DFT results

Within PBEsol, a neutral vacancy on the oxygen sublattice (v(O)) (next to 2 Ta and 1 V) in tetragonal TaVO4 in I41md (36-atom cell, from the pure elements) is found to have an energy of formation of 6.02 eV.
A neutral vacancy on the selenium sublattice (V(Se)) (site 5 of 6) in triclinic ordered In0.125Ga0.875Te0.25Se0.75 in P1 (32-atom cell, from the pure elements) was studied in PBEsol+D3(BJ) (remark: doubtful: it includes the strain energy of another functional's geometry), where its energy of formation equals 3.21 eV.
Within BEEF-vdW, a neutral nitrogen self-interstitial (N(i)) in tetragonal Ga2Mg4N in I41/amd (28-atom cell, from the pure elements) (remark: doubtful: it includes the strain energy of another functional's geometry) is found to have an energy of formation of -0.12 eV.
A neutral oxygen interstitial defect (O(i)) in tetragonal PdIr3Ca2Ge4 in P-4m2 (30-atom cell, from the pure elements) was studied in SevenNet-l3i5 (machine-learned potential), where its energy of formation equals -1.48 eV.
Within HSE06, a neutral platinum-on-ruthenium antisite (Pt(Ru)) (site 2 of 2) in tetragonal Pt3Ru4 in I4/mmm (35-atom cell, Ru-rich) (remark: doubtful: it includes the strain energy of another functional's geometry) is found to have an energy of formation of -0.08 eV.
Within r2SCAN+SOC, a neutral Ga-on-Sn antisite (4-fold site) in Sr2Cu4GaSn3 in P-4m2 (30-atom cell, from the pure elements) (remark: doubtful) is found to have an energy of formation of 0.06 eV.
Within MACE-MPA-0 (machine-learned potential), a neutral vacancy on the silver sublattice (V(Ag)) (10-fold site) in orthorhombic Ag3Ca5 in Fmmm (32-atom cell, Ag-rich) is found to have an energy of formation of 1.15 eV.
Within r2SCAN, a neutral oxygen interstitial defect (O(i)) in cubic CuCa4 in Pm-3m (40-atom cell, Cu-rich) (remark: doubtful) is found to have an energy of formation of -5.52 eV.
A neutral vacancy on the platinum sublattice (V(Pt)) (site 3 of 6) in monoclinic ordered IrPt3Ge0.5Si3.5 in Pm (32-atom cell, from the pure elements) was studied in LDA (remark: doubtful: it includes the strain energy of another functional's geometry), where its energy of formation equals 1.90 eV.
A neutral vacancy on the nickel sublattice (v(Ni)) in rhombohedral NiV3Ta2 in R-3m (24-atom cell, from the pure elements) was studied in r2SCAN, where its energy of formation equals 3.24 eV.
A neutral Nb vacancy (next to 4 Nb and 4 W) in Nb2WMo in F-43m (32-atom cell, from the pure elements) was studied in PBEsol, where its energy of formation equals 3.63 eV.
A neutral selenium-on-tellurium antisite (Se(Te)) (site 2 of 5) in monoclinic ordered BeZn2Se0.5Te2.5 in Cm (36-atom cell, from the pure elements) was studied in r2SCAN+SOC (remark: doubtful: it includes the strain energy of another functional's geometry), where its energy of formation equals -0.67 eV.
Within LDA, a neutral vacancy on the platinum sublattice (V(Pt)) in orthorhombic PtKRbTe2 in Imm2 (40-atom cell, from the pure elements) (remark: doubtful: it includes the strain energy of another functional's geometry) is found to have an energy of formation of 2.07 eV.
Within r2SCAN+SOC, a neutral copper interstitial defect (Cu(i)) in monoclinic ordered MgPbS1.5Se0.5 in Pm (32-atom cell, from the pure elements) (remark: doubtful: it includes the strain energy of another functional's geometry) is found to have an energy of formation of 1.70 eV.
Within SevenNet-0 (machine-learned potential), a neutral vacancy on the platinum sublattice (V(Pt)) in half-Heusler SnPtMg (24-atom cell, from the pure elements) is found to have an energy of formation of 1.97 eV.
A neutral vacancy on the beryllium sublattice (V(Be)) (14-fold site) in tetragonal MoBe12 in I4/mmm (52-atom cell, Mo-rich) was studied in SevenNet-0 (machine-learned potential), where its energy of formation equals 0.65 eV.
A neutral vacancy on the cadmium sublattice (V(Cd)) (site 1 of 3) in orthorhombic ordered Mg0.4Cd0.6Se0.4Te0.6 in Imm2 (30-atom cell, from the pure elements) was studied in r2SCAN, where its energy of formation equals 3.46 eV.
Within HSE06, a neutral zinc-on-cadmium antisite (Zn(Cd)) in tetragonal ordered Mg0.25Cd0.25Zn0.5O in I-42m (32-atom cell, from the pure elements) is found to have an energy of formation of -1.00 eV.
Within r2SCAN+rVV10, a neutral chromium-on-lithium antisite (Cr(Li)) in a sheet of CrLiBr4 (36-atom cell, from the pure elements) (remark: doubtful: it includes the strain energy of another functional's geometry) is found to have an energy of formation of 1.59 eV.
Within r2SCAN, a neutral vacancy on the radium sublattice (V(Ra)) in cubic HfRaO3 in Pm-3m (35-atom cell, from the pure elements) is found to have an energy of formation of 9.36 eV.
Within PET-MAD-S 1.6 (machine-learned potential), a neutral Ag vacancy in SrPd4Ag in F-43m (24-atom cell, from the pure elements) is found to have an energy of formation of 1.06 eV.
A neutral nickel-on-zirconium antisite (Ni(Zr)) in tetragonal Ni5ZrAs in P4/mmm (28-atom cell, from the pure elements) was studied in optB86b-vdW (remark: doubtful: it includes the strain energy of another functional's geometry), where its energy of formation equals 1.96 eV.
Within optB88-vdW, a neutral vacancy on the phosphorus sublattice (V(P)) (site 3 of 3) in rhombohedral ordered InP0.75Sb0.25 in R3m (32-atom cell, from the pure elements) (remark: doubtful: it includes the strain energy of another functional's geometry) is found to have an energy of formation of 1.01 eV.
A neutral vacancy on the tellurium sublattice (V(Te)) in rhombohedral Bi2AuTe in R-3m (28-atom cell, from the pure elements) was studied in PBEsol (remark: doubtful), where its energy of formation equals 0.73 eV.
Within rev-vdW-DF2, a neutral vacancy on the antimony sublattice (V(Sb)) (4-fold site) in tetragonal SnPd4Ba2Sb3 in P-4m2 (30-atom cell, from the pure elements) (remark: doubtful: it includes the strain energy of another functional's geometry) is found to have an energy of formation of 1.60 eV.
Within PBEsol, a neutral nickel self-interstitial (Ni(i)) in trigonal Al2CuNi3Hf2 in P3m1 (32-atom cell, from the pure elements) is found to have an energy of formation of 0.14 eV.
A neutral vacancy on the cobalt sublattice (V(Co)) (next to 6 Co, 3 Ni and 3 Pd) in hexagonal Ni2PdCo3 in P-6m2 (54-atom cell, from the pure elements) was studied in BEEF-vdW (remark: doubtful: it includes the strain energy of another functional's geometry), where its energy of formation equals 1.27 eV.
A neutral vacancy on the gold sublattice (V(Au)) in orthorhombic BiAuCa in Cmc21 (24-atom cell, from the pure elements) was studied in r2SCAN, where its energy of formation equals 0.36 eV.
Within HSE06, a neutral zirconium-on-gold antisite (Zr(Au)) in cubic GaAuZr6 in Pm-3 (32-atom cell, from the pure elements) (remark: doubtful: it includes the strain energy of another functional's geometry) is found to have an energy of formation of 2.86 eV.
Within PBEsol, a neutral carbon-on-gallium antisite (C(Ga)) in rhombohedral GaTi2C in R-3m (64-atom cell, from the pure elements) is found to have an energy of formation of 3.72 eV.
Within PET-OMat-S+D3(BJ) (machine-learned potential), a neutral sulfur-on-platinum antisite (S(Pt)) in monoclinic PtZrSSe3 in Pm (24-atom cell, from the pure elements) is found to have an energy of formation of 1.86 eV.
Within BEEF-vdW, a neutral vacancy on the silicon sublattice (V(Si)) in hexagonal Cu4Sc3Si2 in P-62m (27-atom cell, from the pure elements) (remark: doubtful: it includes the strain energy of another functional's geometry) is found to have an energy of formation of 2.23 eV.